DFT (r2SCAN) run on WNa5O4N [No. 36], (100) surface, terminated by 2 Na, with 2 O beneath, from the bulk band edges finished: E_vac − E_CBM = -0.17 eV
r2SCAN with HSE06 band edges run on breyite (CaSiO3) [P-1], Si vacancy, site 2i at 0.27 0.77 0.98, in the growth that favours it most (remark: further charges may be stable) finished: formation energy in the -4 charge state with the Fermi level at the valence band maximum = 18.83 eV
hybrid DFT (HSE06) run on ZnTe [F-43m], interstitial H finished: magnetic moment (q = +1) = 0 Bohr magnetons, magnetic moment (q = -1) = 0 Bohr magnetons
DFT (r2SCAN) run on Ni3La3Si7 [No. 38], (100) surface, LaNi2Si4-terminated, with La2NiSi3 beneath and, on the other side, La2NiSi3-terminated, with LaNi2Si4 beneath finished: mean E_surf = 1.36 J m-2, average isotropic surface stress (positive = tensile) = 1.5 N/m
PBE0 run on theta-alumina [No. 12], Hf substituting for Al finished: (+/0) level relative to the valence band maximum = 6.05 eV, (0/-) level relative to the valence band maximum = 6.21 eV
DFT (r2SCAN) run on L10 MnIr [P4/mmm], neutral Ir vacancy, Ir-rich finished: defect formation enthalpy ΔHf = 2.55 eV
r2SCAN with HSE06 band edges run on ZrSiO4 [I41/amd], N on O's site finished: (0/-) level relative to the valence band maximum = 2.52 eV, (0/-) level's depth below the conduction band minimum = 3.93 eV
hybrid DFT (HSE06) run on Cu2ZnSi0.75Ge0.25Te4 [No. 121], statistically disordered mixed crystal finished: calculated Eg (with SOC) = 0.64 eV, calculated minimum direct energy gap = 0.93 eV, calculated bandgap bowing coefficient b = 0.38 eV
r2SCAN+rVV10 with HSE06 band edges run on anti-CdCl2-type cesium oxide, Ba substituting for Cs finished: number of unpaired electrons (q = +1) = 0.00, number of unpaired electrons (q = 0) = 1
r2SCAN with HSE06 band edges run on AlScLa2O6 [No. 14], Al-on-Sc antisite defect finished: zero-phonon line energy E_ZPL for capture of an electron by the defect with charge +1 = 5.41 eV, reorganization energy for electron capture by the q = +1 defect = 0.89 eV, average phonon energy for electron capture in charge state +1 = 58 meV, lower limit on the Huang–Rhys factor for electron capture by a center of charge +1 = 15.3, classical activation energy for non-radiative electron capture by a centre of charge +1 = 5.72 eV, emission maximum assuming radiative electron capture by a center of charge +1 = 4.52 eV
DFT (r2SCAN) run on FeZrP [No. 62], (001) surface, Fe-terminated, with P beneath finished: E_vac − EF = 4.08 eV
r2SCAN with HSE06 band edges run on α-AgGaO2 [R-3m], interstitial H, in equilibrium with the phases into which the crystal would decompose finished: formation energy ΔEf with the Fermi level at the center of the bandgap = 1.45 eV
hybrid DFT (HSE06) run on gallium nitride, Ca–vacancy complex (Ca_Ga–V_Ga) (remark: the host may rearrange around Ca_Ga–v_Ga(0); the host may rearrange around Ca_Ga–v_Ga(-1); Ca_Ga–v_Ga can rearrange into a lower defect) finished: (0/-) level relative to the valence band maximum = 1.73 eV, (0/-) level's depth below the conduction band minimum = 1.46 eV
hybrid DFT (HSE06) run on V1.25Nb0.75O5 [No. 15], statistically disordered mixed crystal finished: calculated band gap Eg = 2.98 eV
DFT (r2SCAN) run on Ba5ZrN4F2 [Amm2], (010) surface, ending in F over 2 Ba (remark: The ionisation energy lies outside the usual range, so it may be wrong) finished: change in distance of the outermost F atoms from the slab midplane on relaxation = -0.78 Å
DFT (r2SCAN) run on Ti2GeSi3 [No. 59], (010) surface, Ti2GeSi3-terminated, with Ti2GeSi3 beneath finished: surface energy γ = 1.54 J m-2
r2SCAN+rVV10 with HSE06 band edges run on Mg2TeSe [No. 8], Mg vacancy, on the 2a site, fractional coordinates 0.23, 0, 0.74 finished: (-/2-) level relative to the valence band maximum = 1.75 eV, (-/2-) level's depth below the conduction band minimum = 1.26 eV
r2SCAN with HSE06 band edges run on CaSr4O5 [No. 87], Sr vacancy, defect formation energy minimized over growth conditions finished: formation energy ΔEf with the Fermi level at the center of the bandgap = 0.44 eV
DFT (r2SCAN) run on InNi2Sc2 [No. 127], neutral In vacancy, In-rich (remark: ends as Ni on In's site beside a vacancy of Ni) finished: defect formation enthalpy ΔHf = 2.02 eV
r2SCAN with HSE06 band edges run on zinc rhodium oxide spinel, F substituting for O finished: zero-phonon line energy E_ZPL for capture of a hole by the defect with charge 0 = 2.03 eV, reorganisation energy λ for hole capture by a centre of charge 0 = 0.44 eV, average vibrational quantum for hole capture by a center of charge 0 = 48 meV, lower bound to the Huang-Rhys S factor for hole capture at a centre in charge state 0 = 9.2, classical NMP hole-capture barrier (initial charge state 0) = 1.44 eV, peak photon energy emitted if hole capture by the 0 charge state is radiative = 1.59 eV
DFT (r2SCAN) run on Zr3O [No. 167], (0001) surface, terminated by a half layer of O, with 3 Zr beneath finished: change in distance of the outermost O atoms from the slab midplane on relaxation = -0.32 Å
DFT (r2SCAN) run on D019 InNi3, Y as a dilute alloying solute (remark: it replaces In) finished: ΔH_sol at saturation = 0.95 eV, relaxation volume ΔV_rel = 6.1 Å³ per solute atom
r2SCAN with HSE06 band edges run on Zn3MgS4 [No. 121], Mg vacancy (remark: further charges may be stable) finished: (3+/2+) level relative to the valence band maximum = 0.10 eV, (3+/2+) level's depth below the conduction band minimum = 3.52 eV, (-/2-) level relative to the valence band maximum = 1.58 eV, (-/2-) level's depth below the conduction band minimum = 2.03 eV
r2SCAN with HSE06 band edges run on β-potassium carbonate, N substituting for O, on the 8f position with (x, y, z) = (0.17, 0.4, 0.69) finished: PL FWHM (300 K, hole capture, initial charge -1) = 0.82 eV